Computed values

| Crystal | Symmetry | System | Functional | Remark | Result |
|---|---|---|---|---|---|
| Sr2NiSO6 | I4/m | - | r2SCAN | - | density ρ 5.626 g/cc; mean NN distance 1.915 Å; a-axis length 5.320 Å; c-axis lattice parameter 7.550 Å; mean distance d_avg of the 6 nearest atoms from the S site 1.693 Å |
| Mo5Cu | C2/m | - | SOGGA11 | doubtful: it includes the strain energy of another functional's geometry | formation energy 0.28 eV/atom |
| ZrSeTe | I2_12_12_1 | - | MACE-MPA-0 (machine-learned potential) | - | formation energy -0.79 eV/atom |
| Cd2Hg2STe3 | P3m1 | biaxial ε_∥ = -1%, (0001) plane | HSE06 | - | atomic volume 32.5 A^3/atom |
| CrPt5P | P4/mmm | - | OFR2 | - | net magnetic moment μ 0.47 μB per atom |
| Ir2NiCu2Al5 | Cm | on the lattice of Co2NiCu2Al5 | HSEsol | - | calculated E_gap 0.00 eV |
| MgZn3Se4 | P-43m | - | PBEsol+SOC | - | directional harmonic mean hole mass ⟨1/m_h*⟩⁻¹ 0.246 m_e |
| Mg2TaS3 | P-3m1 | - | SevenNet-0 (machine-learned potential) | - | bulk elastic modulus 119 GPa |
| Cu9ZnGa2 | P4/mmm | - | PET-OMat-S (machine-learned potential) | - | C44 71.12 GPa; Poisson's ratio (Voigt–Reuss–Hill average) 0.345; longitudinal sound velocity v_l (polycrystalline) 4.494 km s⁻¹; isotropic aggregate V_S 2.186 km s⁻¹; Θ_D (elastic) 315.0 K |
| Zn2Ge3O8 | C2/m | - | HSE06 | - | formation energy -1.68 eV/atom |
| Ca2CdPSb | Cmc21 | +1% uniaxial strain along [100], other dimensions held | GLLB-SC | - | calculated E_gap 1.54 eV |
| D022-Mn3Ga | - | - | PBEsol | not the ground state | atomic volume 11.6 A^3/atom |
| Ag8Al3Ga3 | Pm | ordered, space group Pm, 67% unlike pairs | BLYP | - | DOS near E_F (about ±0.4 eV) 0.286 states/eV per atom |
| PdZn2Al | P6_3/mmc | - | LAK | - | DOS near E_F (about ±0.2 eV) 0.217 states/eV per atom |
| NaAuO2 | C2/m | - | HSE06 | - | calculated minimum direct band gap 3.375 eV |
| Ba4PbSeI2 | P2/m | - | PET-OMat-S+D3(BJ) (machine-learned potential) | - | atomic volume 43.0 A^3/atom |
| SiH8 | I-4m2 | external pressure of 0.5 GPa | r2SCAN+D3(BJ) | - | calculated minimum direct band gap 7.670 eV |
| Cu2TiSeTe2 | Cmc2_1 | - | SevenNet-0 (machine-learned potential) | without LO-TO splitting | top zone-centre optical mode 281 cm-1 |
| RbKMoCl4Br2 | C2 | -2.4% strain applied along the [001] axis | PBEsol | - | net magnetic moment μ 0.22 μB per atom |
| C10H8I2N2Pt | C2/c | - | rVV10 | - | lowest zone-centre optic mode frequency (negative when imaginary) 14.44 cm-1 |
| Zn2SSe | P3m1 | - | PBEsol | - | formation energy -0.73 eV/atom |
| K2Ga2As3 | P2_1/c | +2.25% strain applied along the [100] axis | AM05 | - | directional harmonic mean hole mass ⟨1/m_h*⟩⁻¹ 0.360 m_e |
| Ni9AuBi2 | P4/mmm | - | SevenNet-l3i5 (machine-learned potential) | - | bulk elastic modulus 159 GPa |
| Ag4Al3 | I4mm | biaxial ε_∥ = +2.4%, (001) plane | mBEEF | - | calculated E_gap 0.00 eV |